DFT results

Formula & Symmetry & Case & Functional & Remark & Result \\
\hline
Si & - & S–As defect pair (S$_{\mathrm{Si}}$–As$_{\mathrm{Si}}$), ground-state structure at each charge state q & HSE06 hybrid DFT & - & defect level E(+1/0) − E$_{v}$, hydrostatic strain with ΔV/V₀ = -1.5% 1.033 eV; defect level E(+1/0) − E$_{v}$, hydrostatic strain with ΔV/V₀ = +1.5% 1.059 eV; charge transition level ε(+1/0) relative to the VBM at -2% biaxial strain in the (001) plane, most favorable defect orientation 0.873 eV; CTL (+1/0) from the valence band edge at -1% strain, [110] uniaxial loading, most favourable orientation 0.972 eV; CTL (+1/0) from the valence band edge at +1% strain, [110] uniaxial loading, most favourable orientation 1.030 eV \\
the reaction SiI3N(C(CH3)(NCH3))(CH3)* → Me-amd* + SiI3* on Ni/Si-terminated NiSi(010) (axes b < a < c) & - & Me-amd: N,N'-dimethylacetamidinate & r2SCAN+rVV10//rev-vdW-DF2 & the same calculation in rev-vdW-DF2 missed its lab check; the path may rise further; only an estimate, as no saddle converged; further bonds break past the saddle & E$_{TS}$ relative to the gas-phase reactant -1.78 eV \\
transition state for O penetration into the W(100) surface & - & 1.2 O atoms per nm², between the lowest-energy site up to 2.15 Å below the surface and the lowest-energy site 2.15–4.3 Å below it & rev-vdW-DF2 & - & ν$_{⊥}$(O) (lower of two modes perpendicular to the path, fixed host) 306 cm^-1; vibrational wavenumber of O in the frozen host (upper of two modes normal to the path) 820 cm^-1 \\
rhombohedral LaAlO$_{3}$ & R$\bar{3}$c, no. 167 & H–F defect pair (H$_{\mathrm{i}}$–F$_{\mathrm{O}}$), charge state 0, C1 symmetry & RPBE at r2SCAN's lattice & - & H–Al bond length at the defect (80-site supercell, single k-point) 1.883 Å; F–Al bond length at the defect (80-site supercell, single k-point) 1.913 Å \\
reactant-complex minimum on the gas-phase potential energy surface for the protolysis SnCl$_{4}$ + CH$_{3}$C(O)OH → Sn(CH$_{3}$C(O)O)Cl$_{3}$ + HCl & - & spin multiplicity 1 & ωB97X-D3(BJ) & - & entropy relative to the separated reactants at 298 K and 1 bar -144.2 J/(mol K); q$_{Hirshfeld}$ (first reactant fragment) -0.15 e \\
adsorbate-free GaN(10$\bar{1}$0) & - & ordered monolayer of the thiol C4H10S (R-SH → RS* + H*, R = butyl, H* on a surface anion), areal density 4.06 nm⁻², 2-molecule supercell & optB88-vdW on rev-vdW-DF2 geometries & not checked against measurements & per-molecule reaction energy ΔE$_{r}$ (from the uncoated surface and gaseous reactant, ΔE$_{r}$ < 0 favorable) -3.15 eV \\
the reaction Ir(C2H4)2(Cp)* → Ir(C2H4)(Cp)* + C2H4* on Ir(111) precovered with 3.7 NH per nm² & - & 1.61 nm² cell & r2SCAN+rVV10//rev-vdW-DF2 & the same calculation in rev-vdW-DF2 missed its lab check on clean surfaces' barriers; the layer has a lower arrangement that the search missed; the search may have missed a lower arrangement of the layer; a lower path, on which other bonds change too, may exist; DFT didn't follow the whole path; it binds differently on the clean surface; the clean surface's value is doubtful & ΔΔE_TS (covered − clean, each vs. gas phase) 0.78 eV \\
HfO2 & Pca21 & W on Hf's site, charge 0, spin 1, about C1 symmetry, nucleus: W with 7 O at 2.04 to 2.25 Å, part of the defect and with the most spin & HSE06 hybrid DFT & transition-metal guests' couplings missed their lab check; the electron may be partly the host's own; the orbital term is left out, and may be large; the isotropic part lacks core polarization; in a test radical the isotropic part was over 25% off the all-electron value & ¹⁸³W anisotropic HFCC (A∥ − A$_{iso}$)/2 9.01 MHz \\
anatase TiO$_{2}$ co-doped with 1 P on Ti and 1 N on O sites per 16 formula units & - & most stable arrangement identified, P1 cell fully relaxed at 0 GPa, ideal anatase axis convention with a ≤ b & DFT-LDA & not checked against measurements; includes local shifts around the defects & average polar shift of Ti in the a direction 0.031 Å; site-averaged Ti polar displacement δ$_{b}$ 0.005 Å; mean Ti polar displacement along the c axis 0.020 Å \\
the reaction (CH3)2NNH2* → CH3N(CH2)NH2* + H* on Rh(111) precovered with 1.9 (EtCp) per nm² & - & 1.57 nm² cell & RPBE//rev-vdW-DF2 & - & activation energy from the adsorbed reactant 1.06 eV \\
clean (111)B surface of InAs with 2×2 reconstruction & - & reaction GaCl3(g) → GaCl2* + Cl* (dissociative adsorption) at two atoms of one trimer (bare As and bare As), 1.92 nm² supercell & HSE06-D3(BJ)//r2SCAN+rVV10 & r2SCAN+rVV10 missed its lab check on barriers & energy barrier measured from the adsorbed state 1.50 eV; TS energy vs. separated reactants 0.23 eV; reverse barrier 0.95 eV \\
a shorted capacitor of polar (Pca21) Hf0.5Zr0.5O2 (001) on Ti-ended TiN(111) and under Nb-ended NbN(111) & - & 8 cation planes thick, ordered alloy, rock-salt TiN and rock-salt NbN strained to fit the film, abrupt single-domain model, polarization counted from cubic fluorite, polarized away from the top interface & r2SCAN+rVV10 & the same calculation in HSE06 missed its lab check; an electrode reconstructed; the film became distorted at an interface & electron injection barrier at the electrode from which the polarization points away 1.00 eV; n-type SBH (polarization into the interface) 0.39 eV; hole barrier Φ$_{h}$ at the interface with negative bound polarization charge 3.58 eV; Schottky barrier for holes Φ$_{Bp}$ (P toward the contact) 4.19 eV \\
adsorbate-free TiC(100) & - & ordered monolayer of the thiol C6H6S (R-SH → RS* + ½ H2, R = phenyl), areal density 3.57 nm⁻², 1-molecule supercell & rev-vdW-DF2 & this kind of calculation missed its lab check; such tilts were far too large & polar angle of the tail axis measured from the substrate normal 48 degrees \\
4H-SiC & - & Sc–Al defect pair (Sc$_{\mathrm{Si}}$–Al$_{\mathrm{Si}}$), 4H polytype, charge -1, spin 1/2, on the hexagonal site of Si and the quasi-cubic site of Si, about Cs symmetry, nucleus: Sc with 4 C at 2.09 to 2.17 Å, part of the defect, 2.14 Å from the atom with the most spin & r2SCAN on HSE06 geometries & - & integrated spin magnetization in the atom's Voronoi volume 0.106 electrons \\
Ru(0001), with a full layer of H in fcc hollows & - & C atom (in a molecule with no bond to the surface; bonded to H, 2 C and Hf; one of 5 alike) of intact adsorbed HfCp(NMe2)3, coverage 0.99 per nm² & r2SCAN ΔSCF on r2SCAN+rVV10 geometries & its lab check passed, but had no case like this; at best metastable, as a reacted form is lower; the hole is probably overscreened in this small cell; a charge-transfer final state, so the main line may lie higher & E$_{B}$(C 1s) (E$_{F}$ = 0, calibrated to one experimental line) 284.61 eV \\
amorphous In-Ga-Zn oxide (In:Ga:Zn = 1:3:2) & - & Ga atom (bonded to 4 O at 1.81 to 1.87 Å) (the lower in coupling of 2 such), defect-free, quenched sample 8 & LAK on r2SCAN geometries & such values missed their lab check; a learned potential made the glass & ⁷¹Ga QCC (C_Q) -14.6 MHz \\
α-Al$_{2}$O$_{3}$ & R$\bar{3}$c, no. 167 & Co atom occupying an Al lattice site, charge -2, spin 1, about C3 symmetry, nucleus: Al with 6 O at 1.90 to 1.93 Å, 2.6 Å from the atom with the most spin & HSE06 hybrid DFT & - & ²⁷Al C$_{Q}$ 1.17 MHz; asymmetry parameter of the electric-field-gradient (EFG) tensor 0.00; integrated spin magnetization in the atom's Voronoi volume -0.003 electrons; net p-electron spin within the atom's projector augmented-wave sphere -0.001 electrons; atomic d spin population ρ$_{d}$ (PAW sphere) -0.001 electrons \\
P42/nmc tetragonal Hf$_{0.5}$Zr$_{0.5}$O$_{2}$ containing 12.5% titanium on the metal sites & - & film constrained in plane to the (111) net of the polar phase, biaxially strained by -2%, own lowest-energy orientation, alloy modeled by one Hf$_{14}$Zr$_{14}$Ti$_{4}$O$_{64}$ SQS & DFT-LDA & the same calculation in r2SCAN+rVV10 missed its lab check; the tetragonal cell is distorted, and is tetragonal only on average; linear only in small fields & ε$_{r}$^S (static, mean) 44.4; out-of-plane static dielectric constant (constant strain, fourfold axis ~55° from the surface normal) 31.7; lowest principal static dielectric constant at constant strain 21.0; middle eigenvalue of the static dielectric tensor at fixed strain 37.0; largest principal static ε$_{r}$ at constant strain 75.2 \\
clean, distorted cubic TaN(100) surface & - & N atom (in C6H18N3Sn; bonded to 2 C and Sn, and to Ta of the surface; one of 2 alike) of reacted Sn(NMe2)4 (split into C6H18N3Sn (on Ta) and C2H6N (on Ta)), surface coverage 0.65 nm⁻² & PBEsol ΔSCF on r2SCAN+rVV10 geometries & its lab check passed, but had no case like this; the thin slab distorts; the surface is metastable, as it has a lower form; the slab is probably too thin, so it may be 0.4 eV off; other products may be lower & E$_{B}$(N 1s) (E$_{F}$ = 0, calibrated to one experimental line) 399.25 eV; ΔBE(N 1s) vs. the substrate peak 0.61 eV \\
interfacial O vacancy in the SiO$_{2}$/Si(001) model 3 & - & 2.0 Å into the amorphous SiO2 from interface 1, total charge 0, reaction: Si-Si + H2O → Si-OH + H-Si & r2SCAN meta-GGA & one path at one site in one model; not checked against measurements & energy barrier from the initial state to the transition state 1.02 eV; reverse barrier 2.20 eV; reaction energy -1.18 eV \\
non-crystalline In–Ga–Zn oxide with [In]:[Ga]:[Zn] = 1:4:1 & - & O atom (bonded to 1 In and 3 Ga; 3.44 Å from the defect) at interstitial H (charge +1; as a hydroxyl; nearest metals Ga at 2.3 Å, Zn at 2.3 Å, Ga at 2.4 Å, Ga at 2.5 Å and In at 2.8 Å) & r2SCAN meta-GGA & such values missed their lab check; a learned potential made the glass & ¹⁷O C_Q 3.65 MHz; EFG tensor asymmetry 0.48 \\
TaC & Fm$\bar{3}$m, no. 225 & vacancy-mediated migration of Ir, occupying the C lattice site, associated with a missing C atom & PBEsol on r2SCAN geometries & the same calculation in r2SCAN missed its lab check & activation energy of diffusion at a fixed vacancy concentration 2.81 eV \\
tetragonal SrTiO$_{3}$ & I4/mcm, no. 140 & Tc atom occupying a Ti lattice site, charge -1, spin 1, about C2h symmetry, nucleus: Tc with 6 O at 1.98 to 2.02 Å, part of the defect and with the most spin & r2SCAN on HSE06 geometries & some of the distortion may be the host's own & integrated spin magnetization in the atom's Voronoi volume 1.696 electrons \\
α-cristobalite SiO2(101) with 4.9 single silanols per nm² & - & reaction O-VCl3* + H2O → O-VCl2(OH)* + HCl (co-reactant's ligand exchange; following O-H* + VCl4 → O-VCl3* + HCl; the grafted V is bonded to one O and one OH of the surface), 1.63 nm² cell & transition-state theory on HSE06-D3(BJ)//r2SCAN+rVV10 with a ωB97M-V cluster correction & r2SCAN+rVV10 missed its lab check on barriers; the products lie above the transition state & log10 of the gas-surface reaction rate in s⁻¹ per free site at a reactant gas pressure of 1 Torr and 200 °C 3.8; log10 of the gas-surface reaction rate in s⁻¹ per free site at a reactant gas pressure of 1 Torr and 300 °C 3.4; log10 of the gas-surface reaction rate in s⁻¹ per free site at a reactant gas pressure of 1 Torr and 400 °C 3.2; base-10 logarithm of the rate constant (s⁻¹) at 100 °C, with the adsorbed state as the initial state 2.4; base-10 logarithm of the rate constant (s⁻¹) at 200 °C, with the adsorbed state as the initial state 4.5; base-10 logarithm of the rate constant (s⁻¹) at 300 °C, with the adsorbed state as the initial state 5.8 \\
the reaction SiHCH3* → CH3* + SiH* on Mo/Si-terminated tetragonal MoSi2(110) & - & - & rev-vdW-DF2 & not checked against measurements & reaction energy at infinite separation of the adsorbed species 0.59 eV \\
the transition state of the gas-phase silylation Sn(CH3)4 + Si2H6 → Sn(SiH3)(CH3)3 + SiH3CH3 & - & singlet path & ωB97X-D3(BJ) & - & bond-forming Si···C distance 2.00 Å; Mayer bond order of the incipient Si···C bond 0.82 \\
β-ZrF$_{4}$(100) carrying one extra ZrF$_{4}$ formula unit & - & reaction Zr(THF)* + THF(g) → Zr(THF)2* at the added Zr atom (originally bonded to 6 F), 1.54 nm² supercell & ωB97M-V//r2SCAN+rVV10 & not checked against measurements; a state may be metastable & reaction energy for uptake of the ligand -1.51 eV \\
ZnInGaO4 & R3m & B on Zn's site, ordered model, charge +1 & PBEsol (partly with r2SCAN force constants) + T-matrix & not checked against measurements; the defect's scattering is probably a little low; a charged defect's resonance can depend on the cell's size; the real, disordered material conducts heat much less well & ν$_{res}$, lowest resonant scattering frequency of phonons, sharp or broad, from phase shifts 2.4 THz \\
HfZrO$_{4}$ & Pc, no. 7 & Hf vacancy, total spin moment of 1 μB in the -3 charge state and 0 μB in the -4 charge state & HISS & one charge is never the lowest (negative U); such values missed their lab check & spectral width of the emission at T = 0 K (e⁻ capture, initial q = -3) 0.62 eV \\
N(CH$_{3}$)$_{3}$* → CH$_{3}$N(CH$_{2}$)CH$_{3}$* + H*, Al/Cu-terminated θ-CuAl$_{2}$(101) & - & - & harmonic transition-state theory on RPBE//rev-vdW-DF2 & - & log10 of the rate constant of the forward reaction in s⁻¹ at 200 °C -4.2; log10 of the rate constant of the forward reaction in s⁻¹ at 300 °C -1.2; log10 of the rate constant of the forward reaction in s⁻¹ at 400 °C 0.8; log10(k$_{rev}$/s⁻¹) at 300 °C, per site at unit coverages 2.9; log₁₀ of the surface reaction probability per collision from the gas phase at 300 °C -16.5 \\
amorphous GaZnO_x (Ga/Zn = 1/1) & - & O atom (bonded to 1 Ga and 2 Zn at 1.84 to 1.99 Å), defect-free quenched configuration #5 & LAK on r2SCAN geometries & such values missed their lab check; a learned potential made the glass & ¹⁷O C_Q 4.23 MHz \\
Ge & - & Si–Ga defect pair (Si$_{\mathrm{Ge}}$–Ga$_{\mathrm{Ge}}$), at the measured lattice, charge -1, C3v symmetry, local vibrational mode: the highest of 2, mainly a stretch of Ga-Si & r2SCAN meta-GGA & - & vibrational frequency in the harmonic approximation 389 cm^-1; ω$_{harm}$ (64-site cell, 1 k-point) 393 cm^-1; harmonic vibrational frequency with silicon-30 substituted for the defect's silicon-28 atom 379 cm^-1 \\